First-principles data

We ran rev-vdW-DF2 on SiH3SiH2SiH2 adsorbate on tetragonal MoSi2(112) (Si termination) precovered with C6H6 at 1.8 nm⁻² (1.65 nm² of surface per periodic cell) (remark: an adsorbed state may be short-lived) and found that its net Bader charge on the adsorbate is -0.10 e, its work function change on adsorption is 0.12 eV and its highest harmonic wavenumber of the adsorbate is 2152 cm-1.

When CNH on the Al-terminated (100) surface of NiAl is calculated with rev-vdW-DF2, the net Bader charge on the adsorbate is -2.54 e, the work function change on adsorption (one adsorbate per 1.0 nm²) is -0.24 eV and the highest harmonic wavenumber of the adsorbate is 3353 cm-1.

When CHCCH* on Ir(100) is calculated with rev-vdW-DF2, the net Bader charge on the adsorbate is -0.39 e, the work function change on adsorption (one adsorbate per 1.19 nm²) is -0.53 eV and the highest harmonic wavenumber of the adsorbate is 3132 cm-1.

We ran rev-vdW-DF2 on COOH adsorbed on Rh(211) precovered with 1.7 (MeCp) per nm² (1.78 nm² cell) (remark: the layer has a lower arrangement that the search missed) and found that its net Bader charge on the adsorbate is -0.35 e, its work function change on adsorption is 0.14 eV and its highest harmonic wavenumber of the adsorbate is 3516 cm-1.

When atomic H adsorbed on Si-terminated C54-TiSi2(111) precovered with 10.3 CH3 per nm² (1.36 nm² of surface per periodic cell) is calculated with rev-vdW-DF2 (remark: the surface itself rearranges; the layer rearranges into a lower form than its reference; the layer has a lower arrangement that the search missed; may include a further rebuilding of the surface), the net Bader charge on the adsorbate is -0.66 e, the work function change on adsorption is 0.01 eV and the highest harmonic wavenumber of the adsorbate is 1577 cm-1.

When CH3/Al3Ta(110) (Al termination, N(CH3)2 precoverage 3.6 nm⁻²) (1.4 nm² of surface per periodic cell) is calculated with rev-vdW-DF2, the net Bader charge on the adsorbate is -0.75 e, the work function change on adsorption is 0.15 eV and the highest harmonic wavenumber of the adsorbate is 2994 cm-1.

When MoOCl3 on CH3-precovered Mo(110) (7.1 CH3/nm²) (1.12 nm² of surface per periodic cell) is calculated with rev-vdW-DF2 (remark: the layer rearranges into a higher form than its reference, and a lower one may exist), the net Bader charge on the adsorbate is -1.58 e, the work function change on adsorption is 1.00 eV and the highest harmonic wavenumber of the adsorbate is 496 cm-1.

We ran rev-vdW-DF2 on CH2CHCH2 adsorbed on Si-terminated IrSi(011) (axes b < a < c) precovered with 15.3 Si per nm² (1.57 nm² of surface per periodic cell) (remark: the surface itself rearranges; an adsorbed state may be short-lived; the layer is metastable) and found that its net Bader charge on the adsorbate is -1.74 e, its work function change on adsorption is -0.30 eV and its highest harmonic wavenumber of the adsorbate is 2993 cm-1.

We ran rev-vdW-DF2 on the P-covered (7.9 atoms/nm²), Al/Rh-terminated RhAl(110) surface with one H adatom added (1.01 nm² of surface per periodic cell) (remark: the surface itself rearranges; the layer rearranges into a lower form than its reference; the search may have missed a lower arrangement of the layer) and found that its net Bader charge on the adsorbate is -0.40 e, its work function change on adsorption is -0.21 eV and its highest harmonic wavenumber of the adsorbate is 2201 cm-1.

We ran r²SCAN+rVV10 on ZrCl4 on the bare ruthenium (10-10) surface (intact molecule, surface coverage 1.09 nm^-2) and found that its net Bader charge on the adsorbate is -0.40 e and its work function change on adsorption is 0.10 eV.

When BCl3 on the bare surface of amorphous HfO2 (intact molecule, surface coverage 0.84 nm^-2) is calculated with r²SCAN+rVV10 (remark: one small patch, and a learned potential made the glass; at best metastable, as a reacted form is lower in r2SCAN+rVV10), the net Bader charge on the adsorbate is 0.07 e and the vacuum level shift on adsorption is 0.33 eV.

We ran rev-vdW-DF2 on CH3CCH2 adsorbed on Al/Cu-terminated η2-CuAl (001) (b < c < a axis convention) and found that its net Bader charge on the adsorbate is -0.91 e, its work function change on adsorption (one adsorbate per 1.23 nm²) is -0.26 eV and its highest harmonic wavenumber of the adsorbate is 3027 cm-1.

When RuCp2 adsorbed on InP(100)-(2×2), ending in P dimers with one H each (coverage 0.72 per nm², intact) is calculated with r²SCAN+rVV10, the net Bader charge on the adsorbate is -0.02 e and the vacuum level shift on adsorption is -0.30 eV.

When SiH3Cl adsorbed on the CO-precovered (8.6 nm⁻²), Ni/Si-terminated NiSi(111) surface (1.16 nm² of surface per periodic cell) is calculated with rev-vdW-DF2 (remark: the surface itself rearranges), the net Bader charge on the adsorbate is 0.03 e, the work function change on adsorption is -0.31 eV and the highest harmonic wavenumber of the adsorbate is 2232 cm-1.

We ran rev-vdW-DF2 on SiH2CH3 adsorbed on the Si-terminated NbSi2(10-12) surface pre-covered by 6.5 Br nm⁻² (1.53 nm² of surface per periodic cell) (remark: the surface itself rearranges) and found that its net Bader charge on the adsorbate is -0.20 e, its work function change on adsorption is -0.03 eV and its highest harmonic wavenumber of the adsorbate is 3061 cm-1.

When NF3 on the bare palladium (111) surface (intact molecule, surface coverage 0.95 nm^-2) is calculated with r²SCAN+rVV10 (remark: at best metastable, as a reacted form is lower in r2SCAN+rVV10), the net Bader charge on the adsorbate is -0.05 e and the work function change on adsorption is -0.21 eV.